r²SCAN predicts that Ta2NbN3(010) surface (Amm2, orthorhombic) (slab thickness = 5.9 Å) has an average DOS within approximately ±0.2 eV of the Fermi level of 0.543 states/eV per atom.

PBE predicts that NbMo2(0001) surface (P-3m1, trigonal) (slab thickness = 5.6 Å) has an average DOS within approximately ±0.2 eV of the Fermi level of 1.264 states/eV per atom.